Simulation summary

Compound  System  Functional  Remark  Aluminum-hydrogen distance in the transition-state geometry, for the bond that forms [angstrom]  Al-H interatomic distance at the saddle point, shorter of two bonds the reaction breaks [angstrom]  Al–H distance at the saddle point, longer of two bonds broken by the reaction [angstrom]  ω_imag at the TS, lower bound on its absolute value [cm^-1]
Al(111) with 8.2×10¹⁴ H/cm² on its terrace  etch step *AlH2 + *H → AlH3(g) (the Al is an adatom, and takes H from the terrace), cell area 1.10 nm²  r2SCAN+rVV10  other bonds change too  2.67  1.62  3.49  197